Simulation summary

## B3 aluminium arsenide, H substituting for As, neutral, H relaxed off-center, resembling a vacancy-interstitial pair
HSE06 results
length of each of the 2 shortest H–Al contacts, counting neighbors of H and of its unrelaxed position: 1.84 angstrom
longitudinal force constant between H and each of the 2 nearest Al atoms neighboring it or its starting site: 1.1 eV/Å²
d(H–Al) for the 3rd–4th closest Al atoms among the neighbours of H and of its original site: 3.24 angstrom
H–Al stretching force constant for the 3rd to 4th nearest Al among the neighbors of H and of its initial site: 0.1 eV/Å²
length of each of the 4 shortest H–As contacts, counting neighbors of H and of its unrelaxed position: 3.24 angstrom
longitudinal force constant between H and each of the 4 nearest As atoms neighboring it or its starting site: 0.8 eV/Å²